Relaxed structures from a DFT study of a Ga dangling bond (backed by three N) near the interface of SiO2 on the polar faces of Al0.25Ga0.75N

They can include metastable forms and reference structures, such as a clean host or a free molecule. Learned potentials proposed many of the starting structures, and made any amorphous part.

A reaction's end (Al20FGa59H7N75O74Si33), relaxed in r2SCAN:
269
Lattice="11.4786 0 0 -0.4415 11.4701 0 0.8757 -0.6175 24.9292" pbc="T T T"
N 2.261 8.831 0.423
N 8.458 7.172 0.482
N 4.583 11.048 0.564
N 9.363 4.149 0.661
N 6.207 4.884 0.727
N 3.26 5.707 0.694
N 0.121 6.436 0.675
N 5.388 7.919 0.66
N 1.833 0.402 0.848
N 7.184 1.893 0.85
N 0.996 3.385 0.825
N 10.714 9.552 0.82
N 7.741 10.311 0.818
N 10.333 1.128 0.913
N 4.093 2.689 0.941
Ga 7.994 5.397 1.239
Ga 1.883 7.019 1.239
Ga 10.255 7.702 1.213
Ga 4.057 9.285 1.193
Ga 6.75 0.074 1.328
Ga 3.701 0.838 1.284
Ga 11.116 4.689 1.315
Ga 7.178 8.504 1.29
Al 1.01 10.054 1.261
Al 0.554 1.649 1.44
Ga 8.97 2.386 1.386
Ga 2.745 3.967 1.408
Al 4.982 6.163 1.356
Al 9.444 10.845 1.409
Ga 5.87 3.16 1.484
N 7.99 5.436 3.225
N 1.931 6.997 3.225
N 10.231 7.707 3.188
N 7.113 8.471 3.234
N 4.065 9.213 3.193
N 1.057 9.971 3.175
N 6.724 0.079 3.278
N 3.682 0.842 3.26
N 0.585 1.637 3.3
N 8.926 2.399 3.328
N 2.764 3.985 3.341
N 11.126 4.676 3.26
N 4.965 6.205 3.256
N 9.397 10.785 3.283
N 5.862 3.196 3.395
Ga 0.123 6.467 3.847
Al 5.378 7.975 3.846
Al 2.34 8.744 3.849
Ga 10.735 9.489 3.834
Ga 1.906 0.317 3.852
Ga 10.279 1.119 3.896
Ga 7.162 1.863 3.946
Ga 4.075 2.639 3.929
Ga 0.988 3.427 3.932
Ga 9.349 4.202 3.908
Al 6.274 4.963 3.907
Al 3.22 5.734 3.887
Ga 8.469 7.21 3.867
Ga 7.61 10.262 3.883
Ga 4.523 11.007 3.897
N 1.887 0.325 5.796
N 10.267 1.111 5.827
N 6.277 4.956 5.804
N 3.189 5.736 5.787
N 0.143 6.431 5.818
N 8.47 7.229 5.819
N 5.364 8.01 5.758
N 2.36 8.716 5.766
N 10.718 9.495 5.78
N 7.558 10.293 5.835
N 7.138 1.827 5.882
N 4.064 2.629 5.871
N 0.949 3.431 5.865
N 9.396 4.208 5.858
N 4.538 10.991 5.866
Ga 0.566 1.605 6.443
Ga 8.928 2.389 6.429
Ga 2.739 3.945 6.448
Al 11.139 4.685 6.442
Al 1.885 6.968 6.393
Ga 10.255 7.712 6.416
Al 4.083 9.232 6.435
Ga 1.016 10.002 6.405
Ga 9.364 10.779 6.383
Al 6.706 0.074 6.453
Ga 3.642 0.824 6.47
Ga 5.843 3.171 6.479
Ga 8.028 5.452 6.5
Ga 4.96 6.231 6.491
Ga 7.125 8.489 6.469
N 6.693 0.095 8.346
N 11.141 4.653 8.335
N 1.888 6.941 8.28
N 4.115 9.197 8.348
N 9.346 10.782 8.305
N 3.598 0.856 8.441
N 0.591 1.55 8.392
N 8.917 2.383 8.35
N 5.805 3.207 8.44
N 2.769 3.897 8.386
N 10.229 7.725 8.36
N 7.089 8.458 8.441
N 1.012 10.047 8.352
N 7.982 5.433 8.464
N 5.011 6.226 8.478
Ga 10.244 1.096 8.932
Ga 0.115 6.458 8.929
Ga 10.69 9.537 8.91
Al 1.865 0.297 9.01
Ga 7.152 1.888 9.008
Al 4.062 2.651 8.951
Ga 0.996 3.363 9.005
Ga 9.362 4.155 8.992
Ga 3.213 5.684 9.041
Ga 2.312 8.718 8.954
Ga 7.586 10.271 8.959
Ga 4.505 10.999 8.995
Al 6.261 4.935 9.125
Ga 8.474 7.227 9.083
Al 5.371 7.984 9.134
N 10.234 1.123 10.844
N 4.034 2.651 10.814
N 10.648 9.598 10.821
N 9.382 4.099 10.923
N 0.139 6.47 10.863
N 2.286 8.659 10.871
N 7.592 10.287 10.878
N 1.851 0.264 10.965
N 7.217 1.894 10.952
N 0.952 3.286 10.969
N 3.176 5.687 10.984
N 4.47 10.981 10.985
N 6.28 4.915 11.088
N 8.529 7.238 11.075
N 5.316 8.052 11.115
Ga 3.641 0.876 11.32
Ga 11.152 4.658 11.39
Ga 9.332 10.833 11.424
Ga 6.704 0.109 11.513
Al 0.493 1.501 11.518
Al 8.968 2.355 11.548
Al 1.867 6.932 11.477
Ga 10.356 7.821 11.525
Ga 5.791 3.061 11.601
Ga 2.728 3.877 11.65
Ga 0.95 9.873 11.605
Ga 8.109 5.399 11.651
Ga 7.165 8.542 11.675
Al 3.891 9.284 11.675
Ga 4.924 6.201 11.79
O 11.445 8.706 12.937
O 5.284 2.142 13.133
O 11.698 0.981 13.151
O 9.311 2.184 13.246
H 2.712 3.782 13.18
F 1.796 6.724 13.178
O 2.965 9.527 13.204
O 6.883 -0.141 13.273
O 11.311 5.166 13.262
O 8.685 5.238 13.375
H 0.648 5.706 13.449
O 7.598 8.906 13.426
O 5 6.136 13.627
H 0.322 8.322 13.747
O 9.062 11.082 13.711
Si 10.291 1.104 13.936
Si 7.512 10.403 14.015
Si 9.98 5.246 14.277
Si 5.376 2.386 14.722
Si 3.165 9.313 14.815
O 6.489 3.576 14.918
Si 4.304 6.367 15.063
O 10.116 6.626 15.141
O 3.619 7.817 15.122
O 4.327 10.365 15.124
O 3.868 2.744 15.215
O 10.26 4.036 15.269
O 3.111 5.266 15.298
O 10.683 1.491 15.464
O 6.987 10.474 15.551
O 5.885 1.175 15.662
O 1.266 3.269 15.664
O 1.85 9.54 15.771
Si 2.81 3.775 15.856
Si 5.509 11.06 15.95
Si 11.189 2.946 16.013
O 7.944 5.555 16.01
Si 7.28 4.055 16.235
O 5.312 6.386 16.374
Si 9.049 6.728 16.37
O 8.685 8.305 16.579
O 10.927 9.733 16.713
O 8.327 2.963 16.806
Si 1 9.443 17.159
O 3.07 3.808 17.432
O 6.174 4.186 17.415
Si 9.489 9.448 17.431
O 5.173 10.696 17.476
O 10.807 3.043 17.593
O 8.589 10.767 17.746
Si 5.762 5.707 17.79
O 9.643 6.262 17.8
O 1.086 7.992 17.932
Si 9.265 2.957 18.141
O 1.52 10.587 18.21
O 7.086 6.294 18.581
Si 3.219 4.66 18.776
O 4.507 5.654 18.793
O 1.927 5.617 18.941
O 9.903 8.928 18.912
Si 5.507 -0.347 19.022
O 9.094 1.609 18.992
Si 8.609 5.809 18.98
Si 8.56 0.094 19.109
O 8.805 4.199 19.09
O 4.549 0.962 19.161
Si 1.464 7.127 19.278
O 6.994 0.12 19.405
Si 1.758 -0.319 19.732
O 4.559 9.799 19.837
O 2.131 1.242 19.926
O 3.43 3.499 19.865
O 2.696 7.897 19.981
Si 3.61 1.914 20.1
Si 10.048 9.855 20.244
O 11.267 10.898 20.154
O 11.702 6.897 20.322
O 9.047 6.519 20.352
O 8.749 10.788 20.388
Si 3.347 9.178 20.724
O 2.23 10.347 20.796
Si 10.325 7.146 21.124
O 10.215 8.74 21.381
O 4.313 1.923 21.548
O 5.755 -0.25 22.086
O 3.655 8.699 22.254
Si 5.224 1.161 22.614
O 10.182 6.474 22.629
O 6.153 8.625 23.13
O 5.333 4.178 23.21
O 1.556 7.299 23.198
O 8.762 4.106 23.349
O 11.476 4.237 23.265
O 2.732 4.698 23.313
O 6.428 1.929 23.388
O 10.155 1.903 23.36
O 7.4 6.251 23.372
O 8.17 -0.567 23.547
O 1.518 0.877 23.473
O 4.669 6.598 23.508
O 8.73 8.327 23.525
Si 2.677 8.383 23.531
Ga 5.987 10.357 23.512
O 1.956 9.856 23.647
O 10.308 10.354 23.611
O 4.101 0.638 23.742
Ga 7.002 3.716 23.714
Ga 1.163 5.563 23.651
Si 8.956 6.745 23.671
Si 10.183 3.45 23.773
Si 4.183 5.067 23.82
Si 6.139 7.224 23.81
Ga 11.252 0.595 23.863
Si 2.679 -0.065 24.017
Si 8.834 9.853 23.977
H 1.901 2.756 24.729
H 11.536 9.028 24.728
H 8.017 1.251 24.753
H 5.065 2.124 24.858

A reaction's end (Al20FGa59H7N75O74Si33), relaxed in r2SCAN:
269
Lattice="11.4786 0 0 -0.4415 11.4701 0 0.8757 -0.6175 24.9292" pbc="T T T"
N 2.261 8.841 0.431
N 8.46 7.181 0.485
N 4.584 11.057 0.567
N 9.364 4.158 0.665
N 6.206 4.896 0.731
N 3.258 5.719 0.701
N 0.121 6.448 0.68
N 5.389 7.93 0.666
N 7.183 1.904 0.849
N 0.995 3.397 0.828
N 10.716 9.563 0.823
N 7.744 10.319 0.816
N 1.832 0.411 0.852
N 10.334 1.137 0.91
N 4.091 2.703 0.946
Ga 7.993 5.408 1.238
Ga 1.881 7.032 1.243
Ga 10.256 7.714 1.214
Ga 4.057 9.295 1.196
Ga 6.753 0.084 1.324
Ga 3.702 0.85 1.28
Ga 11.115 4.702 1.315
Ga 7.18 8.515 1.29
Al 1.011 10.065 1.266
Al 0.553 1.66 1.438
Ga 8.971 2.394 1.381
Ga 2.744 3.981 1.412
Al 4.981 6.175 1.358
Al 9.445 10.857 1.407
Ga 5.871 3.172 1.483
N 7.988 5.454 3.223
N 1.929 7.019 3.232
N 10.232 7.727 3.193
N 7.112 8.49 3.236
N 4.061 9.23 3.198
N 1.056 9.989 3.181
N 6.726 0.095 3.276
N 3.68 0.861 3.261
N 0.583 1.655 3.301
N 8.926 2.414 3.324
N 2.763 4.007 3.345
N 11.126 4.698 3.263
N 4.961 6.225 3.26
N 9.398 10.802 3.282
N 5.863 3.214 3.395
Al 5.375 7.994 3.847
Ga 10.736 9.509 3.836
Ga 1.905 0.336 3.853
Ga 10.277 1.135 3.896
Ga 7.162 1.881 3.942
Ga 4.075 2.66 3.924
Ga 0.987 3.446 3.926
Ga 9.347 4.217 3.899
Al 6.272 4.983 3.902
Al 3.217 5.757 3.891
Ga 0.123 6.488 3.85
Ga 8.468 7.228 3.864
Al 2.337 8.766 3.857
Ga 7.612 10.281 3.882
Ga 4.524 11.026 3.893
N 1.885 0.351 5.801
N 10.264 1.132 5.829
N 9.392 4.227 5.847
N 6.271 4.982 5.798
N 3.182 5.769 5.796
N 0.143 6.461 5.827
N 8.467 7.252 5.816
N 5.357 8.034 5.761
N 2.354 8.747 5.782
N 10.72 9.523 5.785
N 7.563 10.319 5.836
N 7.138 1.851 5.878
N 4.061 2.66 5.867
N 0.948 3.459 5.858
N 4.54 11.015 5.863
Al 6.707 0.099 6.447
Ga 0.561 1.637 6.437
Ga 8.926 2.413 6.428
Ga 2.734 3.974 6.441
Al 11.132 4.709 6.426
Al 1.882 7 6.407
Ga 10.249 7.745 6.414
Al 4.082 9.261 6.436
Ga 1.009 10.036 6.422
Ga 9.369 10.801 6.395
Ga 3.645 0.853 6.458
Ga 5.843 3.197 6.471
Ga 8.025 5.47 6.489
Ga 4.958 6.254 6.492
Ga 7.122 8.516 6.458
N 6.694 0.121 8.338
N 11.129 4.684 8.311
N 1.886 6.989 8.314
N 9.358 10.802 8.325
N 3.608 0.899 8.421
N 0.584 1.6 8.382
N 8.916 2.407 8.35
N 5.806 3.237 8.429
N 2.764 3.94 8.383
N 7.975 5.448 8.444
N 10.214 7.765 8.357
N 7.077 8.489 8.422
N 4.11 9.233 8.356
N 1.005 10.099 8.386
N 5.005 6.249 8.49
Ga 10.245 1.125 8.933
Al 4.063 2.691 8.936
Ga 0.081 6.479 8.9
Al 1.878 0.377 8.996
Ga 7.147 1.915 8.998
Ga 0.982 3.414 9.002
Ga 9.363 4.185 8.997
Ga 3.216 5.709 9.042
Ga 2.316 8.782 8.957
Ga 10.687 9.554 8.962
Ga 7.585 10.297 8.952
Ga 4.506 11.044 8.995
Al 6.267 4.955 9.129
Ga 8.447 7.242 9.053
Al 5.372 8.013 9.128
N 10.239 1.146 10.849
N 4.034 2.72 10.788
N 11.585 6.51 10.825
N 1.874 0.397 10.937
N 7.201 1.917 10.942
N 0.947 3.348 10.945
N 9.385 4.124 10.914
N 2.278 8.741 10.926
N 10.673 9.585 10.911
N 7.601 10.309 10.865
N 3.143 5.748 11.041
N 8.473 7.239 11.012
N 4.473 11.024 10.975
N 6.276 4.933 11.096
N 5.321 8.072 11.097
Al 1.813 6.988 11.256
Ga 3.692 0.958 11.366
Ga 9.333 10.852 11.446
Ga 6.713 0.13 11.511
Al 0.486 1.598 11.494
Al 8.949 2.39 11.517
Ga 11.149 4.697 11.499
Ga 10.26 7.769 11.513
Ga 0.98 10.06 11.506
Ga 5.777 3.083 11.599
Ga 2.699 3.9 11.664
Ga 8.12 5.413 11.681
Ga 7.169 8.557 11.651
Al 3.953 9.319 11.7
Ga 4.941 6.231 11.796
O 5.189 2.055 13.076
O 11.664 1.146 13.17
O 9.196 2.197 13.227
H 2.751 3.736 13.179
O 11.431 5.188 13.221
F 10.833 8.059 13.203
O 6.903 -0.164 13.265
O 3.242 9.525 13.279
O 8.759 5.358 13.373
O 7.643 8.907 13.393
O 0.652 10.226 13.396
H 0.752 -0.318 13.556
O 5.021 6.117 13.62
O 9.108 11.101 13.623
H 11.487 9.532 13.674
Si 10.213 1.184 13.926
Si 7.559 10.397 13.987
Si 10.149 5.278 14.189
Si 5.313 2.235 14.69
O 6.45 3.408 14.897
Si 3.258 9.161 14.862
Si 4.25 6.266 15.033
O 3.302 7.566 14.99
O 3.816 2.565 15.229
O 10.252 3.989 15.167
O 3.16 5.074 15.223
O 10.184 6.534 15.236
O 4.638 9.821 15.327
O 5.752 0.943 15.541
O 10.593 1.467 15.469
O 7.154 10.511 15.549
O 1.24 3.148 15.67
Si 2.783 3.638 15.85
O 2.008 9.569 15.854
Si 11.139 2.94 15.987
O 7.889 5.512 15.995
Si 5.619 10.897 15.985
Si 7.239 4.005 16.184
O 5.239 6.417 16.347
Si 9.057 6.635 16.368
O 8.729 8.231 16.61
O 10.985 9.684 16.692
O 8.271 2.922 16.803
Si 1.06 9.413 17.172
O 6.093 4.17 17.326
O 3.028 3.751 17.425
Si 9.548 9.382 17.432
O 5.333 10.708 17.543
O 10.753 3.065 17.564
Si 5.728 5.693 17.739
O 9.603 6.16 17.819
O 8.626 10.687 17.777
O 1.134 7.958 17.939
Si 9.223 2.928 18.13
O 1.529 10.56 18.243
O 7.043 6.243 18.569
O 4.478 5.635 18.746
Si 3.21 4.62 18.756
O 10.006 8.897 18.916
O 9.117 1.558 18.959
O 1.924 5.574 18.961
Si 8.558 5.747 18.988
Si 5.577 -0.377 19.086
Si 8.605 0.042 19.127
O 8.726 4.132 19.113
O 4.6 0.92 19.205
Si 1.472 7.09 19.291
O 7.055 0.081 19.512
Si 1.796 -0.338 19.759
O 3.476 3.473 19.847
O 2.165 1.226 19.928
O 4.6 9.746 19.851
O 2.69 7.869 20.019
Si 3.645 1.892 20.107
O 11.322 10.867 20.225
O 9.02 6.477 20.35
O 11.694 6.849 20.316
Si 10.108 9.817 20.258
O 8.814 10.752 20.404
Si 3.374 9.148 20.737
O 2.293 10.347 20.813
Si 10.311 7.1 21.109
O 10.226 8.691 21.389
O 4.32 1.931 21.567
O 5.748 -0.25 22.096
O 3.67 8.685 22.275
Si 5.23 1.165 22.628
O 10.17 6.446 22.625
O 6.166 8.627 23.132
O 5.328 4.171 23.224
O 1.55 7.309 23.21
O 11.483 4.234 23.274
O 2.731 4.708 23.32
O 6.438 1.928 23.4
O 10.154 1.907 23.366
O 8.762 4.107 23.356
O 7.401 6.252 23.381
O 8.173 -0.564 23.548
O 1.523 0.886 23.475
O 4.677 6.598 23.514
O 8.741 8.328 23.528
Si 2.676 8.389 23.539
Ga 5.991 10.358 23.515
O 1.962 9.864 23.649
O 10.313 10.357 23.607
Ga 7.003 3.72 23.716
Ga 1.161 5.571 23.652
Si 8.959 6.744 23.671
O 4.107 0.646 23.759
Si 10.185 3.454 23.776
Si 4.183 5.072 23.826
Si 6.143 7.228 23.815
Ga 11.255 0.599 23.856
Si 2.682 -0.057 24.02
Si 8.838 9.856 23.972
H 1.901 2.77 24.732
H 11.54 9.038 24.73
H 8.014 1.262 24.752
H 5.061 2.142 24.863

A reaction's end (Al20FGa59H7N75O74Si33), relaxed in r2SCAN:
269
Lattice="11.4786 0 0 -0.4415 11.4701 0 0.8757 -0.6175 24.9292" pbc="T T T"
N 2.265 8.831 0.427
N 8.46 7.17 0.49
N 4.585 11.05 0.564
N 9.366 4.147 0.664
N 6.21 4.884 0.727
N 3.263 5.708 0.696
N 0.124 6.437 0.677
N 5.392 7.921 0.664
N 1.839 0.404 0.847
N 7.187 1.893 0.848
N 0.998 3.384 0.825
N 10.719 9.552 0.823
N 7.746 10.312 0.822
N 10.338 1.125 0.914
N 4.097 2.687 0.937
Ga 7.996 5.396 1.241
Ga 1.885 7.02 1.24
Ga 10.259 7.702 1.216
Ga 4.06 9.286 1.194
Ga 6.754 0.074 1.327
Ga 3.706 0.837 1.286
Ga 11.119 4.689 1.313
Ga 7.182 8.505 1.294
Al 1.014 10.055 1.261
Al 0.557 1.647 1.44
Ga 8.974 2.383 1.385
Ga 2.749 3.966 1.403
Al 4.986 6.164 1.355
Al 9.449 10.844 1.411
Ga 5.874 3.16 1.481
N 7.995 5.437 3.227
N 1.935 7 3.229
N 10.236 7.709 3.193
N 7.119 8.473 3.24
N 4.069 9.213 3.197
N 1.062 9.972 3.178
N 6.733 0.078 3.279
N 3.687 0.843 3.263
N 0.59 1.636 3.303
N 8.932 2.396 3.328
N 2.769 3.987 3.337
N 11.131 4.678 3.26
N 4.97 6.207 3.256
N 9.405 10.783 3.286
N 5.869 3.196 3.393
Ga 0.127 6.469 3.849
Al 5.384 7.975 3.847
Ga 10.742 9.489 3.839
Ga 1.911 0.316 3.855
Ga 10.283 1.115 3.899
Ga 7.168 1.863 3.946
Ga 4.081 2.643 3.924
Ga 0.994 3.429 3.925
Ga 9.354 4.2 3.904
Al 6.279 4.965 3.905
Al 3.225 5.736 3.884
Ga 8.476 7.211 3.872
Al 2.344 8.747 3.853
Ga 7.619 10.263 3.889
Ga 4.532 11.008 3.895
N 1.895 0.324 5.804
N 10.272 1.104 5.832
N 6.281 4.96 5.801
N 3.194 5.74 5.785
N 0.146 6.436 5.822
N 8.479 7.231 5.826
N 5.371 8.011 5.76
N 2.364 8.722 5.776
N 10.729 9.495 5.79
N 7.574 10.295 5.844
N 7.146 1.827 5.882
N 4.071 2.637 5.866
N 0.956 3.436 5.857
N 9.401 4.205 5.851
N 4.552 10.992 5.865
Ga 0.568 1.614 6.434
Ga 8.936 2.389 6.431
Ga 2.743 3.95 6.446
Al 11.142 4.685 6.434
Al 1.889 6.966 6.39
Ga 10.262 7.718 6.431
Al 4.093 9.235 6.431
Ga 1.018 10.005 6.42
Ga 9.38 10.772 6.404
Al 6.72 0.074 6.456
Ga 3.659 0.83 6.454
Ga 5.853 3.174 6.474
Ga 8.035 5.449 6.497
Ga 4.964 6.231 6.493
Ga 7.131 8.492 6.472
N 8.929 2.378 8.35
N 11.14 4.653 8.319
N 1.893 6.939 8.278
N 4.124 9.202 8.346
N 9.374 10.764 8.337
N 6.712 0.091 8.351
N 3.625 0.869 8.42
N 0.594 1.565 8.376
N 5.818 3.21 8.432
N 2.774 3.906 8.385
N 10.233 7.735 8.384
N 7.09 8.462 8.441
N 1.019 10.057 8.388
N 7.987 5.426 8.453
N 5.013 6.227 8.486
Ga 10.254 1.092 8.938
Al 4.075 2.664 8.938
Ga 0.115 6.444 8.93
Ga 2.331 8.707 8.929
Al 1.891 0.343 8.965
Ga 7.164 1.892 9.005
Ga 0.991 3.377 9.006
Ga 9.371 4.155 9.002
Ga 10.703 9.525 8.978
Ga 7.604 10.267 8.976
Ga 4.52 11.006 8.99
Al 6.272 4.934 9.124
Ga 3.216 5.686 9.052
Ga 8.463 7.216 9.076
Al 5.377 7.986 9.135
N 10.249 1.103 10.844
N 4.051 2.676 10.797
N 0.139 6.457 10.842
N 1.897 0.341 10.912
N 7.221 1.894 10.947
N 9.381 4.089 10.919
N 2.299 8.653 10.863
N 7.63 10.277 10.893
N 0.957 3.288 10.951
N 3.167 5.7 11.013
N 8.492 7.221 11.047
N 10.714 9.561 10.97
N 4.485 10.984 10.983
N 6.28 4.915 11.085
N 5.312 8.055 11.117
Ga 3.697 0.913 11.33
Ga 1.054 9.997 11.385
Ga 6.732 0.107 11.505
Al 0.498 1.525 11.506
Al 8.979 2.35 11.54
Ga 11.151 4.646 11.486
Al 1.838 6.92 11.461
Ga 10.3 7.721 11.524
Ga 9.359 10.828 11.511
Ga 5.802 3.067 11.6
Ga 2.714 3.869 11.64
Ga 8.114 5.379 11.678
Ga 7.166 8.535 11.678
Al 3.905 9.291 11.684
Ga 4.939 6.199 11.784
O 11.713 0.944 13.125
O 5.25 2.137 13.12
O 9.315 2.143 13.233
H 2.721 3.77 13.167
O 11.302 5.058 13.241
F 10.943 8.056 13.201
O 2.923 9.571 13.18
O 6.908 -0.091 13.269
O 1.702 6.95 13.291
O 8.636 5.283 13.408
O 7.533 8.914 13.438
H 0.784 7.264 13.535
O 4.997 6.12 13.622
O 9.079 11.05 13.682
Si 10.312 1.086 13.927
H 1.939 6.191 13.87
Si 7.497 10.414 14.016
Si 10.03 5.197 14.207
Si 5.34 2.411 14.711
Si 3.158 9.345 14.793
O 6.476 3.573 14.906
Si 4.313 6.389 15.056
O 3.687 7.865 15.08
O 4.323 10.405 15.057
O 3.837 2.834 15.168
O 10.161 3.969 15.245
O 3.006 5.353 15.178
O 10.143 6.511 15.193
O 10.709 1.457 15.451
O 6.972 10.52 15.549
O 5.813 1.201 15.674
O 1.224 3.307 15.651
Si 2.753 3.845 15.796
O 1.876 9.537 15.789
Si 5.921 -0.386 15.933
Si 11.145 2.948 15.988
O 7.893 5.539 16.061
Si 7.261 4.031 16.24
O 5.25 6.337 16.396
Si 9.064 6.658 16.373
O 8.703 8.248 16.574
O 10.934 9.706 16.709
O 8.282 2.916 16.817
Si 1.001 9.424 17.16
O 3.075 3.94 17.352
O 6.139 4.148 17.415
Si 9.497 9.396 17.418
O 5.117 10.671 17.442
O 10.778 3.023 17.576
O 8.591 10.716 17.726
Si 5.75 5.668 17.811
O 9.631 6.218 17.828
O 1.094 7.97 17.931
Si 9.242 2.922 18.135
O 1.508 10.563 18.224
O 7.066 6.253 18.608
Si 3.208 4.671 18.764
O 4.506 5.647 18.831
O 9.914 8.894 18.907
Si 5.487 -0.38 18.995
O 9.092 1.564 18.976
O 1.911 5.604 18.975
Si 8.592 5.765 18.994
Si 8.552 0.052 19.077
O 4.531 0.926 19.148
O 8.777 4.152 19.1
Si 1.449 7.118 19.29
O 6.982 0.081 19.352
Si 1.743 -0.345 19.744
O 3.407 3.454 19.787
O 4.552 9.772 19.826
O 2.116 1.216 19.937
O 2.682 7.883 19.997
Si 3.599 1.885 20.081
Si 10.032 9.825 20.238
O 11.256 10.866 20.175
O 11.685 6.895 20.33
O 9.031 6.471 20.371
O 8.727 10.752 20.367
Si 3.343 9.164 20.727
O 2.229 10.334 20.806
Si 10.304 7.125 21.127
O 10.174 8.717 21.384
O 4.317 1.928 21.523
O 5.755 -0.249 22.078
O 3.66 8.694 22.258
Si 5.223 1.165 22.598
O 10.182 6.466 22.641
O 6.156 8.627 23.133
O 5.333 4.178 23.211
O 1.558 7.3 23.204
O 11.481 4.231 23.27
O 2.734 4.701 23.314
O 6.427 1.93 23.377
O 10.154 1.9 23.366
O 8.765 4.104 23.353
O 7.4 6.248 23.379
O 8.173 -0.569 23.55
O 1.518 0.875 23.474
O 4.672 6.6 23.512
O 8.727 8.322 23.54
Si 2.681 8.382 23.533
Ga 5.988 10.361 23.506
O 10.31 10.347 23.612
O 4.099 0.646 23.729
Ga 7.003 3.716 23.71
Ga 1.163 5.564 23.65
Si 8.957 6.739 23.679
O 1.962 9.856 23.651
Si 10.185 3.447 23.775
Si 4.184 5.069 23.821
Si 6.142 7.226 23.813
Ga 11.252 0.59 23.862
Si 2.683 -0.063 24.015
Si 8.835 9.85 23.979
H 1.901 2.753 24.729
H 11.54 9.026 24.731
H 8.023 1.249 24.752
H 5.071 2.117 24.854
